According to PBE+D3(BJ), Sb substituting for Se (site 1 of 2) in HfSeS [Cm] (16.7% Sb) has a lattice constant a of 6.368 Å, a lattice constant b of 11.00 Å, a lattice constant c of 5.910 Å, a mean distance from the doped site to its 3 nearest neighbours of 2.879 Å and a change in volume per atom of -0.421 %.
At the SevenNet-l3i5 (machine-learned potential) level, substitutional silicon on the aluminum site in CsCl-type ruthenium monoaluminide (on 1 of 16 sublattice sites) shows a substitution energy of -0.42 eV.